Crystal  Space group  System  Functional  Remark  Result
(201)-oriented As2Se2S surface  C2/m, No. 12  Se-terminated, with S beneath, from the bulk band edges  HSE06  -  E_vac − E_CBM 4.4 eV
(011)-oriented Ba3GaS4Br surface  Pnma, No. 62  Br-terminated, with Ba beneath, from the bulk band edges  r²SCAN+rVV10  -  VBM depth below vacuum 4.6 eV
Sr2Ge2Se5  P21/c, No. 14  Sb_Se, atomic position 4e: 0.1, 0.09, 0.94  HSE06  further charges may be stable  ε(+/-) − Ev 1.26 eV; Ec − ε(+/-) 0.89 eV
ordered Sc0.25Al0.75N  Cm, No. 8  O_N, on the 2a site, fractional coordinates 0.56, 0, 0.25  HSE06  further charges may be stable  ε(+/0) − Ev 4.26 eV; Ec − ε(+/0) 0.77 eV; ε(0/-) − Ev 4.74 eV; Ec − ε(0/-) 0.29 eV
(11-2)-oriented Sr2Mg(BO3)2 surface  C2/m, No. 12  terminated by 2 O, with Sr beneath, from the bulk band edges  r²SCAN  -  E_vac − E_CBM 0.0 eV
(100)-oriented C9H11Cd2NO13 surface  P-1, No. 2  terminated by H (out of H2O2), with a half-occupied layer of H, HO2 (out of H2O2) and 2 O beneath, from the bulk band edges  r²SCAN+rVV10  -  E_vac − E_CBM 3.6 eV
Cu2ZnGe0.5Sn0.5S4  I-42m  random alloy  r²SCAN  -  average first-neighbour Ge–S interatomic distance 2.27 Å; average first-neighbour Sn–S interatomic distance 2.43 Å
LaTaO4  Cmc21  self-trapped electron  r²SCAN  The perfect crystal gains by a distortion that a defect or a carrier set off in another calculation, so it is probably unstable at 0 K, and these numbers are for the undistorted form; no self-trapped carrier was found  energy gain of the trapped state over the delocalized state 0.00 eV
CuCr2Se4  Fd-3m, No. 227  -  r²SCAN  -  E_form -0.7 eV/atom
Ag2CdGeS4  Pmn21, No. 31  Cr_Ge, under the most favorable growth conditions for the defect  r²SCAN with HSE06 band edges  -  E_form at the VBM (q = +2) 0.98 eV; E_form at the VBM (q = +1) 0.66 eV; E_form at the VBM (q = 0) 1.03 eV; E_form at the VBM (q = -1) 2.51 eV; E_form at the VBM (q = -2) 4.87 eV
diamond cubic silicon  Fd-3m, No. 227  (N_i + Te_Si) complex  HSE06  shallow levels aren't counted  q (only stable state) 1 e
BiTi8O7  Cmmm  (130) surface, ending in O over Ti  r²SCAN  -  electron work function 3.7 eV